amorphous SiO2 slab bearing 4.1 OH per square nanometer of surface, band of the rock of CH3 bonded to N (mixed with the rock of CH3 bonded to C; the higher in wavenumber of 2 such; 2 modes per cell) at the reacting site before the step O-H* + (O)2Hf(NEtMe)2* → (O)3Hf(NEtMe)* + HNEtMe (earlier: Hf(NEtMe)4 binds at O-H and loses NEtMe as HNEtMe, then the grafted group loses NEtMe as HNEtMe to another O-H), 1.5 nm² surface cell / rev-vdW-DF2 (remark: not checked against measurements; one small patch, and a learned potential made the glass) / absolute IR intensity A per cell (E-field perpendicular to the surface): 38 km/mol
Si(100)-(2×1):H with one H bonded to each Si of every dimer, band of the C-C stretch of CH bonded to two C (mixed with the bend of CH bonded to two C; the 2nd highest in wavenumber of 3 such; one mode per cell) at the reacting site after the step Si-H* + CoCp2 → Si-C5H5* + CoH(C5H5), 1.2 nm² surface cell / DFT (PBEsol) (remark: not checked against measurements; the product may have lower forms; rough, from few k-points) / infrared band strength per cell, summed over the two in-plane axes: 1.3 km/mol